Calculated properties

Calculations on the reaction N-H* + APTES → N-Si(OEt)2(C3H8N)* + EtOH (APTES = (3-aminopropyl)triethoxysilane) on amorphous Si3N4 with 4.3 NH2 and 4.3 NH per nm² (1.16 nm² cell, gas at 10 Pa) with transition-state theory on rev-vdW-DF2//r2SCAN+rVV10 (remark: this method missed its lab check on sticking probabilities; a higher saddle may lie on the way; crowded by its periodic images; its edge-sharing tetrahedra may be unusually reactive; one patch of a glass that a learned potential made; the slab has a lower form; with estimated vibrations) yield a log10 of net reaction events per site per second at 150 °C, disregarding competing reactions of -6.6, a log10 of net reaction events per site per second at 250 °C, disregarding competing reactions of -6.2, a log10 of net reaction events per site per second at 350 °C, disregarding competing reactions of -5.9 and a log10 of net reaction events per site per second at 450 °C, disregarding competing reactions of -5.7. Calculations on the reaction Ru(C6H6)(chd) → Ru(C6H6)* + chd (Ru(C6H6)(chd) = (benzene)(1,3-cyclohexadiene)ruthenium) at a full inhibitor layer of (dimethylamino)trimethylsilane (bound by SiMe3(NMe2) + H* → SiC3H9* + C2H7N; 2.8 per nm²), less one molecule per cell, on a-SiO2 with a surface OH coverage of 4.1 per nm² (A = 1.45 nm², P = 10 Pa) with transition-state theory on ωB97M-V//r2SCAN+rVV10 (remark: not checked against measurements; no saddle was found; one patch of a glass that a learned potential made; the products lie above the transition state; the slab has a lower form; with estimated vibrations) yield a log10 of net reaction events per site per second at 150 °C, disregarding competing reactions of -30.2, a log10 of net reaction events per site per second at 250 °C, disregarding competing reactions of -23.7 and a log10 of net reaction events per site per second at 350 °C, disregarding competing reactions of -19.3. Calculations on the transition state of the gas-phase reaction Hf(CH3O)3Cp + Si(NH2)4 → Hf(CH3O)2(NH2)Cp + Si(NH2)3(OCH3) (singlet path, step 1 of 2; second reactant: a molecular model of an amino group; surface modeled: silicon nitride) with ωB97X-D3(BJ) (remark: another of the model's groups binds in the highest saddle, which may lie too low) yield a length of the Hf–O bond that is cleaved in the reaction of 2.21 Å, a Mayer bond index of the Hf-O bond that the reaction cleaves of 0.50, a length of the Si–N bond that is cleaved in the reaction of 1.80 Å, a Mayer bond index of the Si-N bond that the reaction cleaves of 0.97, a r_Hf–N (bond formed during the reaction) of 2.38 Å and a MBO of the Hf–N bond that forms in the reaction of 0.45. With HSE06 on r2SCAN geometries, we obtain for an H atom (neighbours Zn at 1.69 Å (which has 3 O), Zn at 1.75 Å (4 O); nearest O at 2.57 and 2.82 Å) at an O vacancy holding one H (charge 0; as H on metal; the missing O was bonded to 1 In and 2 Zn; nearest metals In at 1.6 Å, Zn at 2.2 Å, Zn at 2.4 Å, Zn at 3.1 Å and Ga at 3.4 Å) in a-InGaZnO (In:Ga:Zn = 1:1:2) (remark: a learned potential made the glass; it may ionize in a larger cell; this form is never the stable one in HSE06) a s-channel spin population in the atom's projector augmented-wave sphere of 0.003 electrons. Calculations on a Zn atom (neighbours O at 1.83 and 2.09 Å; H at 1.63 Å; nearest metal In at 2.76 Å; 1.63 Å from the defect) at an O vacancy holding one H (charge 0; as H on metal; the missing O was bonded to 2 In and 1 Zn; nearest metals Zn at 1.7 Å, In at 2.3 Å, In at 2.4 Å, Ga at 3.2 Å and Ga at 3.7 Å) in InGaZnO4 (amorphous, low density, 4.75 g/cm³) with HSE06 on r2SCAN geometries (remark: not checked against measurements; a learned potential made the glass; the isotropic part lacks core polarization; this form is never the stable one in HSE06) yield an a_iso(⁶⁷Zn) of 0.3 MHz, a ⁶⁷Zn hyperfine principal value (smallest in magnitude) of -4.1 MHz, a ⁶⁷Zn hyperfine coupling A_yy (intermediate-magnitude principal value) of -5.8 MHz and a largest-magnitude principal component of the zinc-67 hyperfine interaction of 10.9 MHz. With RPBE on r2SCAN+rVV10 geometries, we obtain for single Zn atom on Se-deficient freestanding monolayer 1T-PtSe2, one Se atom removed from the top surface (remark: not checked against measurements; assumes that the spin changes freely) an activation energy for passing through the sheet from above, starting from the landing site of 1.19 eV and an E_a for penetration of the sheet from below, from the landing site of 0.69 eV. With r2SCAN+rVV10, we obtain for the etch step *HfF3 + HF(g) → *HfF3-F + H (on 1 O) (HF splitting its H-F bond; once the site has reacted with 3 HF) on pristine amorphous HfO2 surface (1.19 nm² surface cell) (remark: one patch of a glass that a learned potential made; other bonds change too; the product isn't quite the equation's) a ZPVE correction to ΔE_rxn (product relative to separated reactants) of 0.11 eV. With r2SCAN+rVV10, we obtain for an individual molybdenum atom adsorbed on the (111) surface of rhodium under an equibiaxial compressive strain of 1.5% (remark: not checked against measurements; the slab's magnetism may be an artefact) a minimum activation energy for surface diffusion by hopping of 0.405 eV. With r2SCAN + a Boltzmann size-effect model, we obtain for CsCl-type NiAl ((001) single crystal, in-plane transport perpendicular to [100], fully diffuse surface scattering (p = 0)) (remark: not checked against measurements; its bulk resistivity comes from a calculation that missed its lab check) a 295 K resistivity of a square nanowire, 5 nm × 5 nm cross-section of 20.1 μΩ·cm, a 295 K resistivity of a square nanowire, 10 nm × 10 nm cross-section of 13.6 μΩ·cm and a 295 K resistivity of a square nanowire, 20 nm × 20 nm cross-section of 9.79 μΩ·cm. Calculations on wurtzite-structure GaN containing 4.17 at.% lithium and 8.33 at.% zirconium relative to total cations (stress-free, single Ga42Zr4Li2N48 special quasirandom structure, lowest-barrier path found without constraints for polarization reversal in 48 formula units) with DFT (LDA) (remark: not checked against measurements) yield a ferroelectric switching barrier of 95.1 meV per formula unit. With ωB97X-D3(BJ), we obtain for the reactant complex of the gas-phase reaction Ru(chd)(CO)2 + B(OH)(OSiH3)2 → RuH(OB(OSiH3)2)(chd)(CO)2 (singlet; second reactant: a molecular model of boron's hydroxyl; surface modeled: silica; chd: 1,3-cyclohexadiene) a length of the H–O bond that is cleaved in the reaction of 0.97 Å, a Mayer bond index of the H-O bond that the reaction cleaves of 0.86, a r_Ru–H (bond formed during the reaction) of 2.71 Å, a MBO of the Ru–H bond that forms in the reaction of 0.02, a r_Ru–O (bond formed during the reaction) of 3.38 Å and a MBO of the Ru–O bond that forms in the reaction of 0.00. Calculations on a free-standing (001) film of 6 cation layers cut from tetragonal (P42/nmc) Hf0.5Zr0.5O2 (indexed on a 3.6 × 3.6 × 5.2 Å cell, Hf and Zr in alternate planes, with 1 × (O replaced by NH) on each face per 26 Å² cell) with HSE06 on r2SCAN+rVV10 geometries (remark: not checked against measurements) yield a γ_surf (mean of both faces, relative to the crystal and free NH3 and H2O at 0 K) of 1.92 J m⁻², a relative energy (references: monoclinic P21/c bulk, free NH3 and free H2O, 0 K) of 637.1 meV per cation, a bulk energy difference ΔE, parent phase minus monoclinic (P21/c) phase of 124.3 meV per cation and a substitution energy relative to the clean slab, per O replaced by NH, with NH3 as reactant and H2O as by-product (negative if exothermic) of 0.999 eV.